Within MACE-MPA-0 (machine-learned potential), InAlBAs3 (space group P3m1) is found to have a ΔE_f of 0.05 eV atom⁻¹.
Within rSCAN, NbWO4 (space group P2_1/c) (remark: doubtful: it includes the strain energy of another functional's geometry) is found to have a ΔE_f of -2.07 eV atom⁻¹.
Within DFT-r2SCAN, an isolated sheet of ordered Ge0.5Si0.5CrTe3 (space group R3) (1 layer) (remark: doubtful: it includes the strain energy of another functional's geometry) is found to have a ΔE_f of -0.31 eV atom⁻¹.
Within DFT-PBEsol, ordered CuIn0.5Al0.5O2 (space group P-3m1) is found to have a ΔE_f of -1.57 eV atom⁻¹.
Within DFT-PBE, Co2NiSi6 (space group P-3m1) (remark: doubtful: it includes the strain energy of another functional's geometry) is found to have a ΔE_f of -0.40 eV atom⁻¹.
Within BLYP, ordered TiSi0.5Ge0.5 (space group P2/m) (remark: doubtful: it includes the strain energy of another functional's geometry) is found to have a ΔE_f of -0.28 eV atom⁻¹.
Within PBE+D3(BJ), ordered Na0.5Li0.5Ag3I4 (space group F-43m) (remark: doubtful: it includes the strain energy of another functional's geometry) is found to have a ΔE_f of -0.63 eV atom⁻¹.
Within r2SCAN+rVV10, YNiAl (space group P-62m) is found to have a ΔE_f of -0.61 eV atom⁻¹.
Within PET-MAD-S 1.6 (machine-learned potential), Hf3ScN4 (space group Pm-3m) is found to have a ΔE_f of -2.04 eV atom⁻¹.
Measurements on NiSi (Pnma) find a formation enthalpy of -89.6 kJ/mol (298 K). Within revPBE, MnP-type nickel monosilicide (remark: doubtful: it includes the strain energy of another functional's geometry) is found to have a ΔE_f of -0.44 eV atom⁻¹.
Bi4Sb4TeSe11 (space group Pm) was studied in MACE-MPA-0 (machine-learned potential) (remark: doubtful: it includes the strain energy of another functional's geometry), where its ΔE_f equals -0.31 eV atom⁻¹.
BeMgO2 (space group P3m1) was studied in MACE-MPA-0+D3(BJ) (machine-learned potential), where its ΔE_f equals -2.68 eV atom⁻¹.
ordered PtCuTe0.5S1.5 (space group I4/mmm) was studied in SevenNet-l3i5 (machine-learned potential), where its ΔE_f equals 0.03 eV atom⁻¹.
ordered Sn0.5Ge0.5Se0.5S0.25Te0.25 (space group Pm) was studied in DFT (LDA), where its ΔE_f equals -0.28 eV atom⁻¹.
YSc2In2N5 (space group R-3m) was studied in DFT-PBEsol, where its ΔE_f equals -1.13 eV atom⁻¹.
Measurements on Ni3Sn4 (C2/m) find a formation enthalpy of -0.249 eV/atom (298 K). Within DFT (LDA), Ni3Sn4 (space group C2/m) is found to have a ΔE_f of -0.21 eV atom⁻¹.
Within DFT-PBEsol, SrZnOS (space group Cmcm) is found to have a ΔE_f of -1.85 eV atom⁻¹.
palladium(II) selenite (PdSeO3) (space group P2_1/m) was studied in SevenNet-0 (machine-learned potential) (remark: doubtful: it includes the strain energy of another functional's geometry), where its ΔE_f equals -0.64 eV atom⁻¹.
Hf3Nb2C5 (space group R-3m) was studied in PET-OMAD-S (machine-learned potential), where its ΔE_f equals -0.90 eV atom⁻¹.
Within WC, K2Pd3Te4 (space group Fddd) (remark: doubtful: it includes the strain energy of another functional's geometry) is found to have a ΔE_f of -0.56 eV atom⁻¹.
In experiments on WS2 (P63/mmc), the formation enthalpy is -259.4 kJ/mol (hexagonal, 298 K). Within PW91, 2H-WS2 (space group P63/mmc) (remark: doubtful: it includes the strain energy of another functional's geometry) is found to have a ΔE_f of -0.84 eV atom⁻¹.
Ti5NiBPbSi (space group Pm) was studied in DFT-PBEsol, where its ΔE_f equals -0.44 eV atom⁻¹.
An isolated sheet of NbWReS6 (space group Cm) (1 layer) was studied in MACE-MPA-0+D3(BJ) (machine-learned potential), where its ΔE_f equals -0.78 eV atom⁻¹.
TiBiRu2O6 (space group R3) was studied in DFT-PBEsol, where its ΔE_f equals -1.43 eV atom⁻¹.